compound	symmetry	system	theory	result
In5Ge	Cmmm, #65	(100) surface, thickness t = 10.6 Å	hybrid DFT (HSE06)	workfunction 3.84 eV
Sr2CaPd4Sb3	P-4m2, #115	neutral palladium vacancy (site 2 of 3), relative to the pure elements, supercell of 30 atoms	DFT (PBEsol)	formation energy 1.01 eV